DFT results

HSEsol run on thallium gold scandium chloride (TlAu2ScCl6) (space group C2/m, monoclinic) finished: enthalpy of formation = -1.20 eV/atom
r2SCAN with the gap of HSE06, with independent particles run on copper magnesium oxide (Cu2MgO4) (space group P2/c, monoclinic) finished: 365 nm k value of the film = 0.56, film n at 365 nm = 2.89